Within HSE, Cd5SnS5Te in P3m1 (at the lattice parameters of Pb5SnS5Te) is found to have a calculated band gap of 1.39 eV.

K2ThIBr5 in Cm was studied in HSE06+D3(BJ), where its calculated band gap equals 5.02 eV.

Within r²SCAN, LaBN2 in R-3m (biaxially strained by -2.25% in the (10-10) plane, cell otherwise fixed) is found to have a calculated band gap of 3.10 eV.

Within HSE03, TaPbP in P4/nmm is found to have a calculated band gap of 0.00 eV.